Simulation summary

IrPt3W4 (Fmm2) by AM05 -> DOS near EF (about ±0.2 eV) 0.569 states/eV per atom
Hf3Pd2Pb3 (P-62m) by DFT-PBEsol -> DOS near EF (about ±0.2 eV) 0.598 states/eV per atom
Pb4Pd3 (C2/m), constrained to the Pd3Sn4 lattice by DFT-PBEsol -> DOS near EF (about ±0.2 eV) 0.403 states/eV per atom
CoNi2Pd (P4/mmm) by WC -> DOS near EF (about ±0.2 eV) 1.104 states/eV per atom, average electron speed at the Fermi level 3.104 10⁵ m/s, spin polarisation of the electronic states near the Fermi level -64.79 %, largest on-site spin moment 1.784 μ_B, magnetocrystalline anisotropy K per atom (K > 0 for an easy axis) -0.036 meV/atom, uniaxial magnetocrystalline anisotropy constant Ku (positive for easy axis) -0.499 MJ/m³
Ca2CdCo3 (R-3m), magnetic configuration: parallel by HISS -> DOS near EF (about ±0.2 eV) 0.268 states/eV per atom, spin polarisation of the electronic states near the Fermi level 59.63 %, largest on-site spin moment 1.891 μ_B
Sc2Fe2Zn (Immm) by DFT (r2SCAN) -> DOS near EF (about ±0.2 eV) 0.827 states/eV per atom, spin polarisation of the electronic states near the Fermi level -36.03 %, largest on-site spin moment 2.147 μ_B
Mo2Se6Sn (Cm), -0.8% biaxial strain parallel to (001) by r2SCAN+D3(BJ) -> DOS near EF (about ±0.2 eV) 0.281 states/eV per atom, E_strain 0.976 meV/atom, mean in-plane normal stress in the tension-positive convention -0.735 GPa
AlPd7 (I4/mmm) by DFT (LDA) -> DOS near EF (about ±0.2 eV) 1.112 states/eV per atom
NbRu3 (P63/mmc) by rVV10 -> DOS near EF (about ±0.2 eV) 1.455 states/eV per atom
Al4GaPt (P4/mmm) by DFT-PBEsol -> DOS near EF (about ±0.2 eV) 0.262 states/eV per atom
CuZr (Cmcm) by DFT (LDA) -> DOS near EF (about ±0.2 eV) 0.960 states/eV per atom, average electron speed at the Fermi level 2.369 10⁵ m/s
B2 CoGa, (111) plane strained biaxially by +1.5%, remaining dimensions unchanged by r2SCAN+rVV10 -> DOS near EF (about ±0.2 eV) 0.644 states/eV per atom, average electron speed at the Fermi level 2.565 10⁵ m/s, E_strain 7.717 meV/atom, mean in-plane normal stress in the tension-positive convention 6.875 GPa
MnFe5Ni2 (Pmmm) by DFT-PBEsol -> DOS near EF (about ±0.2 eV) 1.093 states/eV per atom, spin polarisation of the electronic states near the Fermi level -29.14 %, largest on-site spin moment 2.869 μ_B
Cu3HgTe4 (P-43m) by DFT (LDA) -> DOS near EF (about ±0.2 eV) 0.527 states/eV per atom
Cu3Bi (I4/mmm) by DFT-PBEsol -> DOS near EF (about ±0.2 eV) 0.331 states/eV per atom, average electron speed at the Fermi level 8.887 10⁵ m/s, energy relative to the P63/mmc phase 99.96 meV/atom
Ni3Pd3V2 (Fmmm) by WC -> DOS near EF (about ±0.2 eV) 1.188 states/eV per atom, spin polarisation of the electronic states near the Fermi level 93.97 %, largest on-site spin moment 1.237 μ_B
Au5Ti3 (P4/mmm), under +0.75% shear between [001] and [100] by DFT (r2SCAN) -> DOS near EF (about ±0.2 eV) 0.595 states/eV per atom, spin polarisation of the electronic states near the Fermi level 24.31 %, largest on-site spin moment 0.728 μ_B, E_strain 0.206 meV/atom, shear stress 0.523 GPa
As2LaMg2 (P-3m1), (0001) plane strained biaxially by +4.5%, remaining dimensions unchanged by DFT (r2SCAN) -> DOS near EF (about ±0.2 eV) 0.439 states/eV per atom, E_strain 41.54 meV/atom, mean in-plane normal stress in the tension-positive convention 5.614 GPa
CuMoNbRu (F-43m) by DFT-PBEsol -> DOS near EF (about ±0.2 eV) 1.296 states/eV per atom, average electron speed at the Fermi level 2.697 10⁵ m/s
Fe4PtMn3 (C2/m), on the lattice of Fe4PtPd3 by DFT-PBEsol (remark: doubtful: the run may have ended in a false, metastable or unconverged electronic or spin state) -> DOS near EF (about ±0.2 eV) 1.588 states/eV per atom, spin polarisation of the electronic states near the Fermi level -6.33 %, largest on-site spin moment 3.071 μ_B
Cr2TiW2N5 (P3m1), +1% biaxial strain in the (0001) plane by DFT (r2SCAN) -> DOS near EF (about ±0.2 eV) 0.432 states/eV per atom, spin polarisation of the electronic states near the Fermi level 71.52 %, largest on-site spin moment 1.800 μ_B
Nb3Si2 (P4/mbm), -2% biaxial strain in the (110) plane by MN15-L -> DOS near EF (about ±0.2 eV) 0.654 states/eV per atom
S2Se2Te2Zr3 (P3m1) by rev-vdW-DF2 -> DOS near EF (about ±0.2 eV) 0.490 states/eV per atom
Ta2B (ditantalum boride) (I4/mcm), ε_[100] = +3%, uniaxial by vdW-DF-cx -> DOS near EF (about ±0.2 eV) 0.480 states/eV per atom